{"formula": "hexagonal WSi₂(0001) slab", "case": "8.9 Å slab", "xc": "PBE", "mean distance to the nearest neighbour [Å]": 2.497, "distance between the film's outermost nuclei [Å]": 6.779, "shortest distance between two atoms [Å]": 2.437}
{"formula": "LaSbO₄", "sg": "Cmc2₁, orthorhombic", "xc": "SevenNet-0 (machine-learned potential)", "formation energy [eV/atom]": -2.39}
{"formula": "Ag₂Ti₂SiGe", "sg": "Pmn2₁, orthorhombic", "xc": "LDA", "density of states within about 0.4 eV of the Fermi level [states/eV per atom]": 0.747}
{"formula": "Al6P5N", "sg": "P31m", "case": "neutral Al vacancy (site 1 of 3), 36-atom cell, from the pure elements", "xc": "rSCAN", "remark": "doubtful: it includes the strain energy of another functional's geometry", "formation energy [eV]": 5.53}